| compound | symmetry | theory | result |
|---|---|---|---|
| orthorhombic dysprosium aluminum germanide Dy2Al3Ge4 | Cmce | r²SCAN | ħω_p (intraband, unscreened) 3.69 eV; minimum Drude plasma frequency over polarization directions 1.88 eV; lowest plasmon excitation energy 16.04 eV; percentage of solar radiation absorbed by an opaque slab 37 %; daylight transmittance of a 10 nm film 12 %; hyperbolic bandwidth 0.00 eV |
| tetragonal nickel arsenide Ni2As | P4/nmm | r²SCAN | ħω_p (intraband, unscreened) 5.06 eV; minimum Drude plasma frequency over polarization directions 4.63 eV; lowest plasmon excitation energy 18.56 eV; plasmonic figure of merit −ε′/ε″ at 633 nm 0.23; percentage of solar radiation absorbed by an opaque slab 41 %; daylight transmittance of a 10 nm film 30 % |
| rhombohedral Sr-La-Rh compound SrLa2Rh9 | R-3m | r²SCAN | ħω_p (intraband, unscreened) 3.52 eV; minimum Drude plasma frequency over polarization directions 2.84 eV; lowest plasmon excitation energy 10.11 eV; plasmonic figure of merit −ε′/ε″ at 633 nm 0.35; percentage of solar radiation absorbed by an opaque slab 35 %; daylight transmittance of a 10 nm film 19 % |
| orthorhombic La-Pd-Au compound LaPdAu | Cmcm | r²SCAN | ħω_p (intraband, unscreened) 3.55 eV; minimum Drude plasma frequency over polarization directions 3.33 eV; lowest plasmon excitation energy 10.89 eV; percentage of solar radiation absorbed by an opaque slab 49 %; daylight transmittance of a 10 nm film 34 %; hyperbolic bandwidth 0.00 eV |
| tetragonal V-Ni-Cu-Zn compound VNiCuZn | P4mm | r²SCAN | ħω_p (intraband, unscreened) 4.03 eV; minimum Drude plasma frequency over polarization directions 3.56 eV; lowest plasmon excitation energy 13.39 eV; plasmonic figure of merit −ε′/ε″ at 633 nm 0.03; percentage of solar radiation absorbed by an opaque slab 38 %; daylight transmittance of a 10 nm film 20 % |
| Pd2Ag4Au3 | C2/m | r²SCAN | ħω_p (intraband, unscreened) 6.45 eV; minimum Drude plasma frequency over polarization directions 6.08 eV; plasmonic figure of merit −ε′/ε″ at 633 nm 0.68; percentage of solar radiation absorbed by an opaque slab 30 %; daylight transmittance of a 10 nm film 36 %; hyperbolic bandwidth 0.00 eV |
| orthorhombic Sc3Au4Ge2Si2 | Immm | r²SCAN | ħω_p (intraband, unscreened) 2.79 eV; minimum Drude plasma frequency over polarization directions 1.98 eV; lowest plasmon excitation energy 15.64 eV; percentage of solar radiation absorbed by an opaque slab 48 %; daylight transmittance of a 10 nm film 19 %; hyperbolic bandwidth 0.00 eV |
| orthorhombic dysprosium copper silicide Dy3Cu4Si4 | Immm | r²SCAN | ħω_p (intraband, unscreened) 3.17 eV; minimum Drude plasma frequency over polarization directions 2.44 eV; lowest plasmon excitation energy 16.06 eV; percentage of solar radiation absorbed by an opaque slab 51 %; daylight transmittance of a 10 nm film 26 %; hyperbolic bandwidth 0.00 eV |